Calculated properties

formula & symmetry & case & theory & remark & computed band gap energy E$_g$ of the photodiode material [eV] \\
\hline
Al$_2$Se$_2$S & No. 44 & - & HSE06, with r²SCAN's spin-orbit correction & - & 3.26 \\
RaNiS2 & Cmcm & wavelength: 430, thickness: 400, diameter: 20, bias: 0.8, gap: HSE06, bands: semilocal, electron mobility: 26 & HSE06, with r²SCAN's spin-orbit correction & with an input set by hand & 1.73 \\
BaSF & No. 12 & - & HSE06, with r²SCAN's spin-orbit correction & - & 3.63 \\
Rb2PtC2 & P-3m1 & - & HSE06, with r²SCAN's spin-orbit correction & - & 1.50 \\
SrGa$_2$Br$_6$ & No. 146 & - & HSE06, with r²SCAN's spin-orbit correction & - & 4.16 \\
chalcopyrite CuBSe$_2$ & - & - & HSE06, with r²SCAN's spin-orbit correction & - & 2.36 \\
wurtzite-derived orthorhombic ZnSnN$_2$ & No. 33 & wavelength: 248, thickness: 2000, diameter: 80, bias: 5, gap: HSE06, bands: hse06 & HSE06, with r²SCAN's spin-orbit correction & - & 1.34 \\
HfSi$_2$O$_6$ & No. 15 & - & HSE06, with r²SCAN's spin-orbit correction & - & 7.42 \\
thortveitite-type Sc$_2$Si$_2$O$_7$ & - & wavelength: 193, thickness: 2000, diameter: 50, bias: 3, gap: HSE06, bands: semilocal, electron mobility: 41 & HSE06, without spin-orbit coupling & with an input set by hand & 6.39 \\
KNa$_2$AgO$_2$ & No. 58 & wavelength: 248, thickness: 2000, diameter: 50, bias: 3, gap: HSE06, bands: semilocal & HSE06, with r²SCAN's spin-orbit correction & - & 3.15 \\
low-BaSi$_2$O$_5$ & - & - & HSE06, with r²SCAN's spin-orbit correction & - & 6.60 \\
HfSiO$_4$ & No. 141 & wavelength: 150, thickness: 2000, diameter: 80, bias: 5, gap: HSE06, bands: semilocal & HSE06, with r²SCAN's spin-orbit correction & - & 7.23 \\
BaAl$_2$Se$_2$S$_2$ & No. 66 & - & HSE06, with r²SCAN's spin-orbit correction & - & 4.29 \\
GeSi7 & P-43m & - & HSE06, with r²SCAN's spin-orbit correction & - & 0.93 \\
chalcopyrite MgSiP2 & I-42d & - & HSE06, without spin-orbit coupling & - & 1.99 \\
MgHgZn2S4 & I-42m & - & HSE06, with r²SCAN's spin-orbit correction & - & 2.67 \\